Task: estimate the r²SCAN+rVV10 result for KNpH2F8 (P-1).
Answer: spacing between the uppermost valence band and the next one of like spin 0.36 eV and splitting between the highest spin-up and highest spin-down valence states 2.40 eV

Task: estimate the r²SCAN+rVV10 result for Ag3PuCl6 (R-3).
Answer: spacing between the uppermost valence band and the next one of like spin 0.13 eV and splitting between the highest spin-up and highest spin-down valence states 1.17 eV

Q: What does r2SCAN meta-GGA give for GdOF (P4/nmm)?
A: The spacing between the uppermost valence band and the next one of like spin is 0.10 eV.

Q: What does r2SCAN meta-GGA give for Li2CuCl4 (C2/m)?
A: The spacing between the uppermost valence band and the next one of like spin is 0.10 eV.

Task: estimate the r²SCAN+rVV10 result for IrBrCl6 (C2/c).
Answer: spacing between the uppermost valence band and the next one of like spin 0.00 eV

Q: What does r²SCAN+U give for cubic perovskite AgNiF3 (Pm-3m)?
A: The spacing between the uppermost valence band and the next one of like spin is 0.00 eV.

Task: estimate the r2SCAN meta-GGA result for CaIrVO6 (C2/c).
Answer: spacing between the uppermost valence band and the next one of like spin 0.00 eV

Task: estimate the r2SCAN meta-GGA result for EuMg3SiN4 (I41/a).
Answer: spacing between the uppermost valence band and the next one of like spin 0.00 eV and splitting between the highest spin-up and highest spin-down valence states 2.61 eV

Task: estimate the r²SCAN+U result for PbFeO4 (P2/c).
Answer: spacing between the uppermost valence band and the next one of like spin 0.17 eV

Task: estimate the r2SCAN meta-GGA result for Ca2MgReN4 (Pmn21).
Answer: spacing between the uppermost valence band and the next one of like spin 0.00 eV

Task: estimate the r²SCAN+U result for alpha-PbNi(SeO3)2.
Answer: spacing between the uppermost valence band and the next one of like spin 0.00 eV

Task: estimate the r²SCAN+U result for Mn5Si2O10 (P21/c).
Answer: spacing between the uppermost valence band and the next one of like spin 0.00 eV